Simulation summary

Compound	Symmetry	System	Method	Net magnetic moment [μB/atom]	experiment
ErFe2Si2	I4/mmm	+1% biaxial strain in the (001) plane	MS-B86bl	0.80	-
ScCo2Sn	Fm-3m	at 20 GPa	OFR2	0.26	ScCo2Sn (Fm-3m) at ambient pressure: saturation moment per atom = 0.255 μB (at 4.2 or 5 K)
tetragonal Cu2Co2PtNi	P4/mmm, tetragonal	+1% biaxial strain parallel to (001), zero out-of-plane strain	r²SCAN	0.75	-
tetragonal ZrMoSi6	P4/mmm, tetragonal	-	r2SCAN+rVV10	0.06	-